{"compound": "rhombohedral C1 Mn2 Zn1", "space_group": "R-3m", "method": "DFT (PBEsol)", "net magnetic moment [μB/atom]": 0.93}
{"compound": "Cr6Rh5Pt", "space_group": "Immm", "method": "v2-sregTM", "remark": "doubtful: the cells may be in different spin or electronic states, so their differences needn't come from the stated change", "net magnetic moment [μB/atom]": 0.20}